First-principles data

r²SCAN gives Sc<sub>3</sub>WRu<sub>4</sub> (space group Im-3m, cubic) an average volume per atom of 15.7 A^3/atom.